Calculated properties

cubic yttrium sesquioxide (Ia-3, no. 206), substitutional germanium on the yttrium site, 6-coordinate Y site, mean Y–O bond length 2.28 Å, spin-only moments 0 μB (charge +1) and 1 μB (charge 0) by DD-r2SCAN (remark: one charge is never the lowest (negative U); the host also self-traps holes; such values missed their lab check) -> photon energy of vertical emission on hole capture at charge 0, if radiative 2.31 eV
Al(CH3CH(CH2)CH3)3 adsorbed on Al/Cu-terminated η2-CuAl(001) (axes b < c < a) by rev-vdW-DF2 (remark: this method missed its lab check on binding energies; a pose with a barely broken bond is lower; some starts fell apart, so it may be short-lived) -> adsorption free energy in the harmonic approximation at 200 °C and 10 Pa -0.08 eV, adsorption free energy in the harmonic approximation at 300 °C and 10 Pa 0.22 eV, adsorption free energy in the harmonic approximation at 400 °C and 10 Pa 0.52 eV
amorphous In-Ga oxide (In:Ga = 1:1), O atom (bonded to 2 In and 1 Ga; 3.83 Å from the defect) at interstitial H (charge -1; as a hydroxyl; nearest metals Ga at 2.3 Å, Ga at 2.6 Å, In at 2.6 Å, Ga at 2.7 Å and In at 2.7 Å) by LAK on r2SCAN geometries (remark: such values missed their lab check; a learned potential made the glass; metals trap two of the electrons, and in HSE06 such forms are almost never as stable as charge +1; includes a lasting rearrangement of the glass) -> C_Q(¹⁷O) 4.85 MHz
R3m InGaZnO4 with Ta substituted for 4% of the Ga atoms (4.9×10²⁰ cm⁻³), non-SOC calculation, crystal with distinct Ga and Zn layers, ordered array of charge-neutral dopants, undoped lattice constants from r2SCAN by DFT-r2SCAN (remark: not checked against measurements) -> n/N_D 2
hexagonal germanium(IV) oxide, substitutional silicon on the germanium site, charge 0, C2 symmetry, local vibrational mode: the 6th highest of 10, in a phonon gap by DFT-r2SCAN (remark: its lab check passed, but had no case like this) -> harmonic vibrational frequency shift on substituting ³⁰Si for the defect's ²⁸Si -7.7 cm-1
clean rhodium (111) surface, ordered monolayer of the phosphonic acid C4H11O3P (R-PO(OH)2 → RPO3* + H2, R = butyl), 3.22 molecules/nm², 1 per cell by r2SCAN+rVV10 on rev-vdW-DF2 geometries (remark: not checked against measurements) -> grafting energy per molecule from the vapour onto the ungrafted surface (favourable when negative) -1.37 eV, work function of the bare surface 5.25 eV
alpha-quartz silicon(IV) oxide, magnesium–tin complex (Mg_Si–Sn_Si), charge -1, spin 1/2, about C1 symmetry, nucleus: Si with 4 O at 1.61 to 1.62 Å, 5.42 Å from the atom with the most spin by PBEsol on HSE06 geometries (remark: HSE06, which gave the structure, may spread the hole too far; the isotropic part lacks core polarization) -> isotropic HFCC of ²⁹Si 1.09 MHz, b(²⁹Si) (A∥ = a + 2b) -0.25 MHz
the gas-phase oxidative addition Ir(Me-amd)(CO)2 + CH3OH → IrH(Me-amd)(CH3O)(CO)2, Me-amd: N,N'-dimethylacetamidinate by r2SCAN-D4//ωB97X-D3(BJ) (remark: the same calculation in ωB97M-V missed its lab check on transition metals' reaction enthalpies; a species has a lower, rearranged form) -> enthalpy change of the reaction at 298 K -2.1 kJ mol⁻¹
Ti2AlC (P63/mmc, no. 194), substitutional gold on the titanium site by RPBE on r2SCAN geometries (remark: not checked against measurements) -> dissolution energy of Au with elemental bulk Au and Ti as reference states 3.04 eV
the aqueous cleavage of the W-O bond of WO2(OH)-OWO2OH (a cluster model of WO3) by HF with H3O⁺, 3 further explicit waters, etchant at 1 mol/L, its parts already together, a path on which the metal first binds the new group by r2SCAN-D4/SMD//B3LYP-D4 (remark: this method missed its lab check; no saddle was found, so a constrained structure stands in for it; includes the metal's uptake of water; the metal may hold too few waters; forms with a further bridge, which can be much lower, were left out) -> Gibbs free energy of TS2 (W–O bond cleavage) relative to the separated reactants at 25 °C -5.2 kJ mol⁻¹
amorphous In-Ga oxide (In:Ga = 2:1), In atom (bonded to 6 O; to 7 O without the defect; 2.43 Å from the defect) at an O vacancy holding one H (charge +1; as H on metal; the missing O was bonded to 2 In and 2 Ga; nearest metals Ga at 1.8 Å, In at 2.2 Å, Ga at 2.3 Å, In at 2.4 Å and Ga at 3.4 Å) by DFT-r2SCAN (remark: such values missed their lab check, which had only other elements; a learned potential made the glass; the structure isn't a minimum in HSE06) -> ¹¹⁵In NQCC (C_Q) -271 MHz, electric-field-gradient (EFG) asymmetry η 0.20
an O vacancy holding one H in amorphous In-Ge oxide (In:Ge = 5:1), mean over 3 sites with 2 In + 1 Ge around the site by DFT-HSE06 (remark: a learned potential made the glass; not checked against measurements; the RPA puts such levels lower in energy; some of its traps are shallow in r2SCAN, and may ionise in a larger cell) -> (1+/1−) thermodynamic transition level below the conduction band edge -0.74 eV, position of the +1/-1 charge-state transition below the conduction band bottom, once each charge state has taken any downhill hop -1.05 eV
the reaction Ni(tmeda)Cl2* + AlCl3* → Ni(tmeda)Cl* + AlCl4* on Al-terminated NiAl(100), tmeda: tetramethylethylenediamine by r2SCAN+rVV10//rev-vdW-DF2 (remark: the same calculation in rev-vdW-DF2 missed its lab check) -> activation energy relative to the separately adsorbed reactants 0.28 eV
zinc-blende cadmium(II) telluride, interstitial silicon atom, Δμ_i = 0 for all elements, relative to the elemental phases by rev-vdW-DF2 with HSE06 band edges (remark: a lower state may be missing; not checked against measurements) -> E_form (E_F at midgap) 2.41 eV, lowest-formation-energy charge state at midgap 2 e
reaction Ru(tmm)(CO)3* → Ru(tmm)(CO)2* + CO* on Ru(10-15) precovered with 8.9 O per nm², 1.69 nm² cell, tmm: trimethylenemethane by harmonic transition-state theory on optB88-vdW//rev-vdW-DF2 (remark: the same calculation in rev-vdW-DF2 missed its lab check on clean surfaces' barriers; the layer has a lower arrangement that the search missed; the barrier may be far too high, as the path may not begin at the reactant's lowest pose; the layer rearranges into a higher form than its reference, and a lower one may exist; the search may have missed a lower arrangement of the layer; may be too fast, as any rise to the separated fragments isn't counted) -> log10 of the reactive uptake coefficient at 300 °C, excluding site blocking by the layer 0.0
(110)-oriented silicon with hydrogen surface termination outside the reaction site, band of the symmetric B-Cl stretch of Cl bonded to B (mixed with the motion of the slab's own bonds; Si-B stretch of B bonded to two Cl and Si; the lower in wavenumber of 2 such; one mode per cell) at the reacting site after the step BCl3(g) → BCl2* + Cl* (at two bonded surface atoms (bare Si and bare Si)), A_cell = 1.3 nm² by rev-vdW-DF2 (remark: the product may have lower forms; less sure, as it couples to atoms that were held) -> vibrational frequency in the harmonic approximation 421 cm-1